| Crystal | System | Method | Remark | Result |
|---|---|---|---|---|
| silanol-terminated SiO₂(101) in the α-cristobalite structure, α_OH = 4.9 OH/nm² (single silanols only) | reaction O-SiH2I* + NH3 → O-SiH2(NH2)* + HI (co-reactant's ligand exchange; following O-H* + SiH2I2 → O-SiH2I* + HI; the grafted Si is bonded to one O of the surface), periodic surface cell, 1.63 nm² | r2SCAN+rVV10 | the saddle covers only part of the step | QTAIM (Bader) charge of the reacting O atom at the transition state -1.45 e; QTAIM (Bader) charge of the reacting Si atom at the transition state 2.91 e; QTAIM (Bader) charge of the reacting I atom at the transition state -0.61 e; QTAIM (Bader) charge of the reacting N atom at the transition state -1.29 e |
| hydroxylated α-Al₂O₃(0001) surface (15.3 bridging OH nm⁻²) | reaction O-H* + O-MoF5* → (O)2MoF4* + HF (later ligand exchange; following O-H* + MoF6 → O-MoF5* + HF; the grafted Mo is bonded to one O of the surface), periodic surface cell, 1.37 nm² | r2SCAN+rVV10 | - | QTAIM (Bader) charge of the reacting O atom at the transition state -1.30 e; QTAIM (Bader) charge of the reacting H atom at the transition state 0.69 e; QTAIM (Bader) charge of the reacting Mo atom at the transition state 3.04 e; QTAIM (Bader) charge of the reacting F atom at the transition state -0.71 e |
| amorphous HfO₂ surface with an OH density of 6.7 nm⁻² | reaction Ru(tmm)(CO)3 → Ru(tmm)(CO)2* + CO (Ru(tmm)(CO)3 = tricarbonyl(trimethylenemethane)ruthenium) at a full inhibitor layer of butylphosphonic acid (bound by BuPO3H2 + OH* → PC4H10O3* + H2O; 3.3 per nm²), simulation cell cross-section 1.19 nm² | r2SCAN+rVV10 | an unconfirmed saddle; one patch of a glass that a learned potential made | partial charge of the reacting O atom at the transition state from Bader analysis -1.23 e; partial charge of the reacting Ru atom at the transition state from Bader analysis 0.90 e; partial charge of the reacting C atom at the transition state from Bader analysis 1.18 e |